Simulation summary

Within DFT (PBE), tetragonal calcium copper oxide (CaCu₂O₂) (I4₁/amd) (-1.6% uniaxial strain along [110]) (remark: doubtful) is found to have a uniaxial stress (tension positive) of -0.972 GPa.

Within PBE+D3(BJ), trigonal VSTe (P-3m1) is found to have a formation energy from the elements of -0.6 eV/atom.

monoclinic ZrGeO₄ (C2/m) was studied in hybrid DFT (HSE06), where its calculated energy band gap equals 5.5 eV.

RuCo3Si8 (Cmmm) was studied in GFN1-xTB (tight binding), where its bulk modulus B equals 161 GPa.

Within DFT (PBEsol), half-Heusler MgCuBi (F-43m) (+0.75% biaxial strain in the (110) plane) is found to have an atomic volume of 21 A^3/atom.

monoclinic molybdenum sulfide (MoS₃) (P2₁/m) was studied in rVV10 (remark: without LO-TO splitting), where its maximum zone-center phonon frequency (no LO-TO splitting) equals 511 1/cm.

TaRuRhCo (Pmmm) was studied in DFT (PBE) (remark: doubtful: it includes the strain energy of another functional's geometry), where its formation energy from the elements equals -0.3 eV/atom.

orthorhombic potassium platinum cobalt fluoride (KPtCoF₅) (Imma) was studied in PBE+U, where its atomic volume equals 16 A^3/atom.

orthorhombic SrVGe₂O₇ (Cmcm) was studied in DFT (r2SCAN), where its total magnetic moment per atom equals 0.1 μB per atom.

rhombohedral intermetallic CoAg₂Cu₂ (R3m) (+1% biaxial strain in the (0001) plane) was studied in DFT (PBEsol), where its total magnetic moment per atom equals 0.3 μB per atom.

BaSrTi2O6 (Pm) (+1.6% biaxial strain in the (100) plane, other dimensions held) was studied in rigid-ion Morse (force field) (remark: doubtful), where its total energy per atom referenced to zero strain equals 6.893 meV per atom and its direction-averaged in-plane stress σip (positive for tension) equals 5.299 GPa.

monoclinic GaAl₂As₂Sb (Cm) was studied in HSE06@PBE, where its calculated lowest direct band-gap energy E_dir equals 1.351 eV.